With CHGNet 0.3.0 (machine-learned potential), we obtain for Ba2IrNiO6 (space group Fm-3m) a polycrystalline longitudinal sound velocity of 5.038 km s⁻¹, a polycrystalline shear wave velocity of 2.520 km s⁻¹ and a Debye temperature from elastic constants of 352.5 K.
Calculations on Pd7Al (space group Fm-3m) with PET-MAD-S 1.6 (machine-learned potential) yield a polycrystalline longitudinal sound velocity of 4.635 km s⁻¹, a polycrystalline shear wave velocity of 2.096 km s⁻¹ and a Debye temperature from elastic constants of 287.4 K.
With GGA-PBEsol, we obtain for FeRuPtAu<sub>5</sub> (space group Pmm2, #25) a polycrystalline longitudinal sound velocity of 3.770 km s⁻¹, a polycrystalline shear wave velocity of 1.542 km s⁻¹ and a Debye temperature from elastic constants of 207.3 K.
With MACE-MPA-0 (machine-learned potential), we obtain for SrZrIrAl (space group F-43m, #216) a polycrystalline longitudinal sound velocity of 4.260 km s⁻¹, a polycrystalline shear wave velocity of 1.573 km s⁻¹ and a Debye temperature from elastic constants of 197.9 K.
With PET-OMat-S (machine-learned potential), we obtain for Cu<sub>3</sub>IrIn<sub>8</sub> (space group Pm-3m, #221) a polycrystalline longitudinal sound velocity of 3.300 km s⁻¹, a polycrystalline shear wave velocity of 1.658 km s⁻¹ and a Debye temperature from elastic constants of 198.3 K.
With PET-OMat-S (machine-learned potential), we obtain for ZnCu<sub>4</sub>In (space group F-43m, #216) a polycrystalline longitudinal sound velocity of 4.243 km s⁻¹, a polycrystalline shear wave velocity of 2.093 km s⁻¹ and a Debye temperature from elastic constants of 289.0 K.
With GGA-PBEsol, we obtain for TiNi<sub>4</sub>Zn<sub>2</sub>Ge (space group Immm, #71) a polycrystalline longitudinal sound velocity of 5.372 km s⁻¹, a polycrystalline shear wave velocity of 2.491 km s⁻¹ and a Debye temperature from elastic constants of 364.6 K.
With MACE-MPA-0 (machine-learned potential), we obtain for K2HfRuO6 (space group Fm-3m) a polycrystalline longitudinal sound velocity of 6.744 km s⁻¹, a polycrystalline shear wave velocity of 3.798 km s⁻¹ and a Debye temperature from elastic constants of 533.5 K.
With MACE-MPA-0 (machine-learned potential), we obtain for VAl4 (space group Im-3m) a polycrystalline longitudinal sound velocity of 6.341 km s⁻¹, a polycrystalline shear wave velocity of 3.330 km s⁻¹ and a Debye temperature from elastic constants of 409.9 K.
With r²SCAN, we obtain for BaFePdP<sub>2</sub> (space group F222, #22) a polycrystalline longitudinal sound velocity of 4.531 km s⁻¹, a polycrystalline shear wave velocity of 2.517 km s⁻¹ and a Debye temperature from elastic constants of 306.2 K.
With PET-MAD-S 1.6 (machine-learned potential), we obtain for ordered Ba<sub>0.75</sub>Sr<sub>0.25</sub>Po (space group Pm-3m, #221) a polycrystalline longitudinal sound velocity of 2.905 km s⁻¹, a polycrystalline shear wave velocity of 1.633 km s⁻¹ and a Debye temperature from elastic constants of 152.9 K.
Calculations on V<sub>2</sub>Fe (space group I4/mmm, #139) with r²SCAN (remark: doubtful) yield a polycrystalline longitudinal sound velocity of 6.647 km s⁻¹, a polycrystalline shear wave velocity of 3.849 km s⁻¹ and a Debye temperature from elastic constants of 546.9 K.